DFT results

Si(100)-(2×1), with one Cl on each dimer atom, one impact of a neutral 25 eV Xe atom, incident along the normal, on a line that passes 1.91 Å from Si 1.2 Å below the top and 0.14 Å from Si 2.5 Å below the top, slab at 0 K, depths below the host's highest atom, negative above it by r²SCAN molecular dynamics (remark: one trajectory, not a mean) => depth of the projectile (at 1.3 fs) -5.06 Å, depth of the projectile (at 11.6 fs) -4.44 Å, depth of the projectile (at 22.3 fs) -3.79 Å, depth of the projectile (at 33.2 fs) -3.14 Å, depth of the projectile (at 44.5 fs) -2.49 Å, depth of the projectile (at 56.1 fs) -1.84 Å